wurtzite beryllium oxide in P6_3mc, #186, phosphorus-for-oxygen substitution, charge -1, defect conc. 1E20 cm-3, w/o free-carrier scattering | r²SCAN + T-matrix and Boltzmann transport (remark: this method missed its lab check on dopants that give free carriers; the defect's scattering is probably a little low; the change in the bonds probably reaches beyond the atoms calculated) | mean defect scattering rate of 3 THz phonons 0.92 ns⁻¹ | mean defect scattering rate of 4 THz phonons 3.8 ns⁻¹ | mean defect scattering rate of 6 THz phonons 44 ns⁻¹ | mean defect scattering rate of 8 THz phonons 210 ns⁻¹ | mean defect scattering rate of 12 THz phonons 120 ns⁻¹ | mean defect scattering rate of 16 THz phonons 120 ns⁻¹
(0001) surface of AlN with three quarters of the outermost aluminum atoms bonded to NH2 and the remainder to NH3, band of the Al-N stretch of NH3 bonded to Al (mixed with the motion of the slab's own bonds; wag of NH2 bonded to Al; 4 modes per cell), supercell cross-section 1.0 nm² | rev-vdW-DF2 (remark: not checked against measurements; the slab has an unscreened polarization field) | per-cell infrared absorption intensity for light polarized normal to the surface 4.1 km/mol
reaction AlH3(N(CH3)3)* → AlH2(N(CH3)3)* + H* on Mo(110) precovered with 5.3 Br per nm², cell cross-section 1.12 nm^2 | rev-vdW-DF2 (remark: this method missed its lab check on clean surfaces' barriers; the layer rearranges into a higher form than its reference, and a lower one may exist) | transition-state energy relative to the gas-phase reactant -2.67 eV | transition-state destabilization relative to the clean surface, both energies referenced to the gas (positive = less stable) 0.79 eV
La-substituted polar orthorhombic HfO2 with La on 12.5% of cation sites and 3.12% of the O sites vacant to compensate it, unstressed, disorder represented by a single Hf28La4O62 quasirandom cell | r2SCAN (remark: not checked against measurements) | orientationally averaged ε∞ 4.64
amorphous Al2O3 surface bearing 7.2 OH groups per nm², reaction O-H* + MoCl5 → O-MoCl4* + HCl at a full inhibitor layer of (dimethylamino)dimethyl(octyl)silane (bound by SiMe2(nOct)(NMe2) + H* → SiC10H23* + C2H7N; 2.7 per nm²), less one molecule per cell,, 1.11 nm² supercell, gas pressure 10 Pa | transition-state theory on rev-vdW-DF2//r²SCAN+rVV10 (remark: not checked against measurements; energies may be too low, as the slab itself rearranged; one patch of a glass that a learned potential made; the slab has a lower form; with estimated vibrations) | log₁₀ of the net reaction rate per surface site (s⁻¹) at 250 °C, side reactions ignored -3.1 | log₁₀ of the net reaction rate per surface site (s⁻¹) at 400 °C, side reactions ignored -2.8 | log₁₀ of the net reaction rate per surface site (s⁻¹) at 550 °C, side reactions ignored -2.6
polar orthorhombic (Pca21) HfO2 with uncompensated vacancies on 3.12% of the O sites, (111) film at 0% biaxial strain, Hf32O62 cell, single domain, axis 1 the long one and 3 along the polarization as counted from fluorite | r2SCAN (remark: not checked against measurements) | piezoelectric coefficient e33 -1.49 C/m2 | piezoelectric coefficient e31 -1.61 C/m2 | piezoelectric coefficient e32 -1.40 C/m2 | piezoelectric coefficient e15 -0.23 C/m2 | piezoelectric coefficient e24 0.65 C/m2
vacuum-separated ZrO2 (100) slab containing 6 cation planes and constructed from the antipolar orthorhombic structure (space group Pbca), indexed with a = 10.1 Å, b = 5.3 Å, c = 5.1 Å, no adsorbates | r²SCAN+rVV10 (remark: not checked against measurements) | cation interlayer distance d_1,2, counted from the surface and averaged over the two sides of the slab 2.275 angstrom | cation interlayer distance d_2,3, counted from the surface and averaged over the two sides of the slab 2.715 angstrom | cation interlayer distance d_3,4, counted from the surface and averaged over the two sides of the slab 2.321 angstrom
amorphous In-Ga-Zn oxide (In:Ga:Zn = 2:1:1), O atom (bonded to 1 In, 1 Ga and 2 Zn; 2.97 Å from the defect) at an O vacancy holding two H (charge +2; as one H on metal and a hydroxyl; the missing O was bonded to 2 In and 2 Zn; nearest metals Zn at 1.9 Å, In at 2.2 Å, In at 2.2 Å, Zn at 2.6 Å and Zn at 3.5 Å) | LAK on r²SCAN geometries (remark: such values missed their lab check; a learned potential made the glass) | nuclear quadrupole coupling constant C_Q of ¹⁷O 0.88 MHz